Computed values

Q: What does v2-sregTM give for a Sc_Hf center in Hf₂Fe₃Al (P6₃/mmc, #194) (1 out of 12)?
A: The density of states within about 0.4 eV of the Fermi level is 0.599 states/eV per atom, the spin polarisation near the Fermi level is 5.05 %, the net spin moment of the cell is 21.39 μB and the largest spin moment on one atom is 1.546 μB.

Q: What does DFT-r2SCAN give for Pt₄NiCuAl₉ (P1, #1)?
A: The density of states within about 0.4 eV of the Fermi level is 0.447 states/eV per atom.

Q: What does DFT-HSE06 give for a neutral Zr vacancy in Sc2ZrAlC (P4/mmm) (30-atom cell)?
A: The density of states within about 0.4 eV of the Fermi level is 0.255 states/eV per atom.

Q: What does DFT-r2SCAN give for a Nbᵢ× center in NiNb₂S₆ (C2/m, #12) (27-atom supercell)?
A: The density of states within about 0.4 eV of the Fermi level is 0.287 states/eV per atom.

Task: estimate the optPBE-vdW result for a V_Au× center (site 4 of 4) in Au₄AgCu₂Sn₅ (P3m1, #156) (36-atom supercell).
Answer: density of states within about 0.4 eV of the Fermi level 0.396 states/eV per atom

Q: What does BEEF-vdW give for a Cd_V center in 1T-VS₂ (P-3m1, #164) (1 out of 9) (remark: doubtful: it relaxed to a cell whose proportions differ from the given one's by over 8%)?
A: The density of states within about 0.4 eV of the Fermi level is 0.680 states/eV per atom, the spin polarisation near the Fermi level is 40.26 %, the net spin moment of the cell is 5.186 μB and the largest spin moment on one atom is 0.841 μB.

Task: estimate the DFT-PBEsol result for a Li_Ni center in HfNi₄Au (F-43m, #216) (1 out of 16).
Answer: density of states within about 0.4 eV of the Fermi level 0.735 states/eV per atom

Q: What does r²SCAN+SOC give for Hf substituting for Sc in ScAgGa (P63/mmc) (1 in 12)?
A: The density of states within about 0.4 eV of the Fermi level is 0.563 states/eV per atom.

Task: estimate the DFT-PBEsol result for a Ga_Si center (site 5 of 6) in SnSi₆C₂Ge₅ (R3m, #160) (1 out of 18).
Answer: density of states within about 0.4 eV of the Fermi level 0.114 states/eV per atom

Q: What does DFT (LDA) give for a Rh_Sn center (6-fold site) in Pt₂Sn₃ (P6₃/mmc, #194) (with 16.7% rhodium)?
A: The density of states within about 0.4 eV of the Fermi level is 0.509 states/eV per atom.

Task: estimate the DFT-r2SCAN result for VNbO₄ (Pmma, #51).
Answer: density of states within about 0.4 eV of the Fermi level 0.340 states/eV per atom, spin polarisation near the Fermi level 64.17 % and largest spin moment on one atom 1.248 μB

Task: estimate the DFT-HSE06 result for a Pt_Al center in β1-Cu₃Al (Fm-3m, #225) (1 out of 8).
Answer: density of states within about 0.4 eV of the Fermi level 0.209 states/eV per atom

Q: What does DFT (LDA) give for a P_O center in RuO₂ (Pa-3, #205) (1 out of 32)?
A: The density of states within about 0.4 eV of the Fermi level is 0.601 states/eV per atom.

Q: What does DFT-PBEsol give for HfZr₃Co₄Zn₄ (Cm, #8)?
A: The density of states within about 0.4 eV of the Fermi level is 0.618 states/eV per atom and the energy of mixing from ZrCoZn and HfCoZn in the Cmcm structure is 0.686 meV/atom.

Q: What does HSE06+D3(BJ) give for a S_Te center (3-fold site) in hexagonal Sb₂Te (1 out of 12) (remark: doubtful)?
A: The density of states within about 0.4 eV of the Fermi level is 0.136 states/eV per atom.

Task: estimate the DFT-PBEsol result for a Sb_Ga× center in GaBAsSb (Pmm2, #25) (32-atom supercell).
Answer: density of states within about 0.4 eV of the Fermi level 0.195 states/eV per atom